Computed values

Ga$_2$O$_3$ with an amorphous structure, reaction Ga-O + H2O → Ga-OH + H-O of one molecule with one Ga-O bond, bond selected as typical, Ga–O distance 1.84 Å, first shell of 5 O for the attacked Ga and 3 Ga for the leaving O, Ga–O–Ga angles involving the bond 99°, 129° / rev-vdW-DF2 on r2SCAN+rVV10 geometries (remark: barely checked against measurements; a learned potential made the glass; other bonds change too; probably about 0.2 eV too low, to judge by coupled cluster on molecules; the search is unsure in glasses with a metal; the attacked bond doesn't fully break) / energy of the transition state with respect to the separated reactants (free molecule and glass) 1.24 eV
β-Si3N4(0001) with 6.0 OH and 6.0 NH per nm², reaction N-H* + MoOF4 → N-MoOF3* + HF, 1.50 nm² cell / r2SCAN+rVV10 (remark: this method missed its lab check on barriers; a lower path may exist; the slab has a lower form) / transition-state level, with the zero of energy at the separated reactants 1.05 eV
a-Al$_2$O$_3$ with a surface OH coverage of 7.2 per nm², reaction [C2H3O2]* + Hf(NMe2)4 → NMe2* + [C2H3O2]Hf(NMe2)3* (Hf(NMe2)4 = tetrakis(dimethylamido)hafnium) at a full inhibitor layer of acetic acid (bound by AcOH + OH* → C2H3O2* + H2O; 5.4 per nm²), less one molecule per cell,, simulation cell cross-section 1.11 nm² / ωB97M-V//r2SCAN+rVV10 (remark: not checked against measurements; one patch of a glass that a learned potential made; the reference layer relaxed to a lower form; the slab has a lower form) / transition-state level, with the zero of energy at the separated reactants 0.46 eV / activation energy from the adsorbed state 1.55 eV
a-Ta$_2$O$_5$ with a surface OH coverage of 4.7 per nm², reaction Hf(NMe2)4 → HfC8H24N4(H2)* (in which the surface's O-H bond parts, with what it took from the surface in brackets; Hf(NMe2)4 = tetrakis(dimethylamido)hafnium) at a full inhibitor layer of trimethoxy(propyl)silane (bound by Si(nPr)(OMe)3 + H* → SiC5H13O2* + CH4O; 1.6 per nm²), simulation cell cross-section 1.27 nm² / rev-vdW-DF2//r2SCAN+rVV10 (remark: not checked against measurements; one patch of a glass that a learned potential made; the slab has a lower form; the top may be a constrained point on the way into the layer) / transition-state level, with the zero of energy at the separated reactants 0.18 eV
hydrogenated a-SiC containing 42 atom % H (Si$_{40}$C$_{44}$H$_{60}$ supercell), reaction Si-H + H2 → Si-H + H2 of one molecule with one Si-H bond, at one 1.5 Å Si–H bond selected for a low product energy, attacked Si coordinated by 1 H and 3 C, leaving H by 1 Si / PBE0-D3(BJ) on r2SCAN+rVV10 geometries (remark: barely checked against measurements; the glass is a bond-switching model; other bonds change too; probably about 0.2 eV too low, to judge by coupled cluster on molecules) / energy of the transition state with respect to the separated reactants (free molecule and glass) 2.62 eV / barrier to reaction from the molecule's energetically most favourable state beside the bond 2.73 eV
bare copper(111), reaction [C2H3O2]* + AlMe2(OiPr) → Me* + [C2H3O2]AlMe(OiPr)* (AlMe2(OiPr) = isopropoxodimethylaluminium) at a full inhibitor layer of acetic acid (bound by AcOH → C2H3O2* + ½ H2; 6.7 per nm²), less one molecule per cell,, simulation cell cross-section 1.48 nm² / optB88-vdW//r2SCAN+rVV10 (remark: not checked against measurements) / transition-state level, with the zero of energy at the separated reactants -0.62 eV / activation energy from the adsorbed state 0.60 eV / reaction energy to the adsorbed products, relative to the separated reactants -2.10 eV
pristine TiN(100), reaction RuCp2 → C10H9Ru* + H* (by C-H scission, on the surface's metal atoms; RuCp2 = bis(cyclopentadienyl)ruthenium) at a full inhibitor layer of ethanol (bound by EtOH → C2H5O* + ½ H2; 6.7 per nm²), simulation cell cross-section 1.78 nm² / optB88-vdW//r2SCAN+rVV10 (remark: not checked against measurements; from a constrained structure, not a true saddle) / transition-state level, with the zero of energy at the separated reactants 2.80 eV / activation energy from the adsorbed state 3.41 eV / shift of the transition-state energy by the inhibitor, inhibited less uninhibited surface, each at its best site 2.12 eV
bare molybdenum(110), reaction MoO2Cl2 → MoOCl2* + O* at a full inhibitor layer of N,N-dimethylaniline (bound by PhNMe2 → C8H10N* + ½ H2; 2.0 per nm²), simulation cell cross-section 1.54 nm² / r2SCAN+rVV10 (remark: not checked against measurements; an unconfirmed saddle) / transition-state level, with the zero of energy at the separated reactants -2.61 eV / activation energy from the adsorbed state 0.61 eV / shift of the transition-state energy by the inhibitor, inhibited less uninhibited surface, each at its best site 2.55 eV
pristine NiAl(110), reaction [C6H6N]* + Hf(NMe2)4 → NMe2* + [C6H6N]Hf(NMe2)3 (Hf(NMe2)4 = tetrakis(dimethylamido)hafnium) at a full inhibitor layer of aniline (bound by aniline → C6H6N* + ½ H2; 4.3 per nm²), less one molecule per cell,, simulation cell cross-section 0.92 nm² / rev-vdW-DF2//r2SCAN+rVV10 (remark: not checked against measurements; from a constrained structure, not a true saddle) / transition-state level, with the zero of energy at the separated reactants 1.33 eV
fluorinated silica glass (SiOF) at 7 at.% F (simulated as Si$_{36}$F$_8$O$_{68}$), reaction Si-F + HBr → Si-Br + HF of one molecule with one Si-F bond, average of 3 typical bonds / PBE0-D3(BJ) on r2SCAN+rVV10 geometries (remark: barely checked against measurements; the glass is a bond-switching model; probably about 0.2 eV too low, to judge by coupled cluster on molecules) / energy of the transition state with respect to the separated reactants (free molecule and glass) 1.69 eV / barrier to reaction from the molecule's energetically most favourable state beside the bond 2.00 eV
hydroxylated m-ZrO$_2$(-111) with 4.5 bridging OH/nm², reaction O-H* + Hf(NEtMe)4 → O-Hf(NEtMe)3* + HNEtMe (Hf(NEtMe)4 = tetrakis(ethylmethylamido)hafnium), simulation cell cross-section 1.33 nm² / r2SCAN+rVV10 (remark: this method missed its lab check on barriers) / transition-state level, with the zero of energy at the separated reactants -2.05 eV
model SiOCH: methylated a-SiO$_2$, 2.8 Si-CH$_3$ nm⁻², 1.4 OH nm⁻², reaction O-H* + Ru(tmm)(CO)3 → O-Ru(CO)3(tmm·H)* (Ru(tmm)(CO)3 = tricarbonyl(trimethylenemethane)ruthenium) at a full inhibitor layer of butyl(dimethylamino)dimethylsilane (bound by SiMe2(nBu)(NMe2) + H* → SiC6H15* + C2H7N; 0.7 per nm²), simulation cell cross-section 1.45 nm² / rev-vdW-DF2//r2SCAN+rVV10 (remark: not checked against measurements; a higher saddle may lie on the way; an unconfirmed saddle; one patch of a glass that a learned potential made; the slab may have a lower form) / transition-state level, with the zero of energy at the separated reactants 1.02 eV / activation energy from the adsorbed state 1.55 eV / shift of the transition-state energy by the inhibitor, inhibited less uninhibited surface, each at its best site 0.55 eV
bare tungsten(110), reaction Mo(PhEt)2 → C16H19Mo* + H* (by C-H scission; Mo(PhEt)2 = bis(ethylbenzene)molybdenum) at a full inhibitor layer of aniline (bound by aniline → C6H6N* + ½ H2; 2.0 per nm²), simulation cell cross-section 1.48 nm² / r2SCAN+rVV10 (remark: not checked against measurements; a structure isn't fully relaxed) / transition-state level, with the zero of energy at the separated reactants -0.78 eV / shift of the transition-state energy by the inhibitor, inhibited less uninhibited surface, each at its best site 3.12 eV / reaction energy to the adsorbed products, relative to the separated reactants -1.45 eV
amorphous SiBCN (hydrogen content 8 at.%, cell composition Si$_{28}$B$_{24}$N$_{54}$C$_8$H$_{10}$), reaction Si-N + H2 → Si-H + H-N of one molecule with one Si-N bond, for a single 1.86 Å bond selected for its low transition-state energy, attacked Si coordinated by 3 N and 1 C, leaving N by 3 Si at 107° and 119° to that bond / PBE0-D3(BJ) on r2SCAN+rVV10 geometries (remark: barely checked against measurements; the glass is a bond-switching model; this glass's gap and easiest reactions may be those of defects; probably about 0.2 eV too low, to judge by coupled cluster on molecules) / energy of the transition state with respect to the separated reactants (free molecule and glass) 0.92 eV / barrier to reaction from the molecule's energetically most favourable state beside the bond 0.97 eV
HfAl$_2$O$_5$ with an amorphous structure, reaction Al-O + NH3 → Al-NH2 + H-O of one molecule with one Al-O bond, at one 1.83 Å bond picked for a low transition state and for a low product, with the attacked Al bonded to 4 O, and the leaving O to 2 Al and 1 Hf at angles of 109° and 132° to the bond / r2SCAN on r2SCAN+rVV10 geometries (remark: barely checked against measurements; a learned potential made the glass; other bonds change too; probably about 0.2 eV too low, to judge by coupled cluster on molecules; the search is unsure in glasses with a metal) / energy of the transition state with respect to the separated reactants (free molecule and glass) 1.56 eV
amorphous SiOₓ with x = 1.75 (modelled as Si40O70), reaction Si-O + HF → Si-F + H-O of one molecule with one Si-O bond, at one 1.63 Å bond picked for a low transition state, with the attacked Si bonded to 4 O, and the leaving O to 2 Si at an angle of 119° to the bond / PBE0-D3(BJ) on r2SCAN+rVV10 geometries (remark: barely checked against measurements; the glass is a bond-switching model; probably about 0.2 eV too low, to judge by coupled cluster on molecules; the attacked bond doesn't fully break) / energy of the transition state with respect to the separated reactants (free molecule and glass) 0.60 eV / barrier to reaction from the molecule's energetically most favourable state beside the bond 0.82 eV
amorphous Si2N2O, reaction Si-O + NH3 → Si-NH2 + H-O of one molecule with one Si-O bond, at one 1.61 Å bond picked as typical, with the attacked Si bonded to 1 O and 3 N, and the leaving O to 2 Si at an angle of 163° to the bond / rev-vdW-DF2 on r2SCAN+rVV10 geometries (remark: barely checked against measurements; a learned potential made the glass; probably about 0.2 eV too low, to judge by coupled cluster on molecules; the highest of 2 saddles; a higher saddle may lie on the way) / energy of the transition state with respect to the separated reactants (free molecule and glass) 2.85 eV
bare cobalt(0001), reaction [C4H9S]* + Ru(tmm)(CO)3 → [C4H9S]Ru(tmm)(CO)2* + CO (Ru(tmm)(CO)3 = tricarbonyl(trimethylenemethane)ruthenium) at a full inhibitor layer of butanethiol (bound by BuSH → C4H9S* + ½ H2; 6.1 per nm²), simulation cell cross-section 1.47 nm² / rev-vdW-DF2//r2SCAN+rVV10 (remark: not checked against measurements; from a constrained structure, not a true saddle) / transition-state level, with the zero of energy at the separated reactants 7.64 eV / activation energy from the adsorbed state 7.87 eV
bare ruthenium(0001), reaction RuCp2 → C10H9Ru* + H* (by C-H scission; RuCp2 = bis(cyclopentadienyl)ruthenium) at a full inhibitor layer of ethanol (bound by EtOH → C2H5O* + ½ H2; 5.7 per nm²), less one molecule per cell,, simulation cell cross-section 1.57 nm² / rev-vdW-DF2//r2SCAN+rVV10 (remark: not checked against measurements; the inhibitors move aside, over an unknown barrier; the top may be a constrained point on the way into the layer) / transition-state level, with the zero of energy at the separated reactants -0.17 eV / shift of the transition-state energy by the inhibitor, inhibited less uninhibited surface, each at its best site 1.55 eV
hydrogenated amorphous silicon carbonitride (SiCN:H) with 21% H (modelled as Si46N32C26H28), reaction Si-H + HF → Si-F + H2 of one molecule with one Si-H bond, at one 1.49 Å bond picked as typical, with the attacked Si bonded to H at 1.49, N at 1.80, C at 1.88 and C at 1.96 Å, and the leaving H to 1 Si / rev-vdW-DF2 on r2SCAN+rVV10 geometries (remark: barely checked against measurements; the glass is a bond-switching model; this glass's gap and easiest reactions may be those of defects; probably about 0.2 eV too low, to judge by coupled cluster on molecules) / energy of the transition state with respect to the separated reactants (free molecule and glass) 1.04 eV / barrier to reaction from the molecule's energetically most favourable state beside the bond 1.53 eV
Cu2O(100) with 5.6 bridging OH per nm² (a model of copper's native oxide), reaction O-H* + TiCl4 → O-TiCl3* + HCl, 1.43 nm² cell / optB88-vdW//r2SCAN+rVV10 (remark: r2SCAN+rVV10 missed its lab check on barriers) / transition-state level, with the zero of energy at the separated reactants -0.58 eV
Si$_{32}$C$_{16}$O$_{48}$H$_{32}$ model of organosilicate glass (SiCOH) in which one bridge in four is CH$_2$, reaction Si-O + HBr → Si-Br + H-O of one molecule with one Si-O bond, attack at the Si of one SiO3C1 unit, 1.64 Å bond picked for low saddle-point energy, leaving O shared by 2 Si with a bridging angle of 135° / rev-vdW-DF2 on r2SCAN+rVV10 geometries (remark: barely checked against measurements; the glass is a bond-switching model; probably about 0.2 eV too low, to judge by coupled cluster on molecules) / energy of the transition state with respect to the separated reactants (free molecule and glass) 0.82 eV / barrier to reaction from the molecule's energetically most favourable state beside the bond 0.88 eV
a-HfO$_2$ with a surface OH coverage of 6.7 per nm², reaction O-[C3H9Si]* + HfI4 → O-HfI3* + [C3H9Si]I at a full inhibitor layer of (dimethylamino)trimethylsilane (bound by SiMe3(NMe2) + H* → SiC3H9* + C2H7N; 2.5 per nm²), simulation cell cross-section 1.19 nm² / HSE06-D3(BJ)//r2SCAN+rVV10 (remark: not checked against measurements; from a constrained structure, not a true saddle; one patch of a glass that a learned potential made) / transition-state level, with the zero of energy at the separated reactants -0.63 eV / activation energy from the adsorbed state 0.94 eV
organosilicate glass (SiCOH) with CH3/Si = 2/3 (Si$_{27}$C$_{18}$O$_{45}$H$_{54}$ model), reaction Si-CH3 + HF → Si-F + CH4 of one molecule with one Si-CH3 bond, a single 1.83 Å bond, picked for its low TS energy, between the attacked Si (bound to 3 O, 1 C) and the leaving C (bound to 3 H, 1 Si, angles to the bond 110°, 111°, 113°) / r2SCAN on r2SCAN+rVV10 geometries (remark: barely checked against measurements; the glass is a bond-switching model; probably about 0.2 eV too low, to judge by coupled cluster on molecules) / energy of the transition state with respect to the separated reactants (free molecule and glass) 1.40 eV / barrier to reaction from the molecule's energetically most favourable state beside the bond 1.73 eV
Si$_4$O$_5$N$_2$ with an amorphous structure, reaction Si-O + H2O → Si-OH + H-O of one molecule with one Si-O bond, cleavage of one 1.67 Å bond chosen for a low-lying product, between an attacked Si bonded to 3 O and 1 N and a leaving O bridging 2 Si at an angle of 91° / PBE0-D3(BJ) on r2SCAN+rVV10 geometries (remark: barely checked against measurements; a learned potential made the glass; probably about 0.2 eV too low, to judge by coupled cluster on molecules; the highest of 3 saddles) / energy of the transition state with respect to the separated reactants (free molecule and glass) 0.51 eV / barrier to reaction from the molecule's energetically most favourable state beside the bond 1.10 eV